Computed values

Formula; Space group; Method; Calculated min. direct gap [eV]
F6ThZn; No. 166; DFT (r2SCAN); 4.78